Calculated properties

Q: What does DD-PBE0 on HSE06 geometries give for Hf on Zr's site next to Nb on Zr's site in monoclinic ZrO2 (P21/c) (charge -1, spin 1, about C1 symmetry, nucleus: Zr with 7 O at 2.07 to 2.26 Å, 3.43 Å from the atom with the most spin) (remark: hardly checked against measurements for such a metal; the isotropic part is numerically unsure by about 3 MHz; the isotropic part lacks core polarization)?
A: The ⁹¹Zr Fermi contact term A_iso is -3.36 MHz.

Task: estimate the DD-PBE0 on HSE06 geometries result for Co on Ti's site in rutile TiO2 (P42/mnm) (charge -2, spin 3/2, about D2h symmetry).
Answer: total spin population on the Co atoms 2.66 electrons, total spin population on the O atoms 0.24 electrons and total spin population on the Ti atoms 0.10 electrons